Calculated properties

- ZrTa3Pt2Ge4 (space group Cm, no. 8), +1% uniaxial strain along [001], other dimensions held: DFT-r2SCAN mean nearest-neighbour (NN) spacing 2.559 Å, shortest Ge nearest-neighbour distance 2.397 Å, largest Ge–ligand distance in the first coordination shell 2.961 Å
- KBrCl6 (space group C2/m, no. 12), +4.5% shear strain between [100] and [010]: DFT-r2SCAN mean nearest-neighbour (NN) spacing 2.302 Å, shortest Cl nearest-neighbour distance 2.015 Å, largest Cl–ligand distance in the first coordination shell 2.402 Å
- RhPdNi2Ge2 (space group P4mm, no. 99), +1.5% uniaxial strain along [100], other dimensions held: DFT-r2SCAN mean nearest-neighbour (NN) spacing 2.395 Å, shortest Ge nearest-neighbour distance 2.367 Å, largest Ge–ligand distance in the first coordination shell 2.626 Å
- Cu2HgSnSTe3 (space group Cm, no. 8), +3% uniaxial strain along [010], other dimensions held: DFT-r2SCAN mean nearest-neighbour (NN) spacing 2.506 Å, shortest Hg nearest-neighbour distance 2.716 Å, largest Hg–ligand distance in the first coordination shell 2.855 Å
- Sc6Zr3SO2 (space group C2/m), +6.75% shear strain between [001] and [010]: DFT-r2SCAN mean nearest-neighbour (NN) spacing 2.265 Å, shortest O nearest-neighbour distance 2.167 Å, largest O–ligand distance in the first coordination shell 2.487 Å
- Ag2TlNbO4 (space group I-42m, no. 121), on the lattice of Na2TlNbO4: DFT-HSE06 mean nearest-neighbour (NN) spacing 2.094 Å, average nearest-neighbor distance at the 4-coordinate Ag site 2.335 Å
- La3Cd4 (space group Immm, no. 71), on the lattice of La3Ga4: DFT-r2SCAN mean nearest-neighbour (NN) spacing 2.842 Å, average distance from the Cd site to its first coordination shell 2.619 Å
- Rh2Al2Si (space group P-3m1, no. 164), on the lattice of Co2Al2Si: DFT-r2SCAN mean nearest-neighbour (NN) spacing 2.362 Å, average nearest-neighbor distance at the 11-coordinate Rh site 2.490 Å